First-principles data

compound; symmetry; case; theory; calculated widest DOS gap near the Fermi level E_F [eV]; calculated HOMO-LUMO gap [eV]; net spin magnetisation per cell [Bohr magnetons]; largest atomic spin magnetic moment [Bohr magnetons]
indium gallium aluminum nitride In3GaAl4N8; Cm, No. 8; neutral aluminum-site vacancy (site 3 of 4), supercell size: 32 atoms; DFT-HSE06; 1.539; 0.000; 2.999; 0.505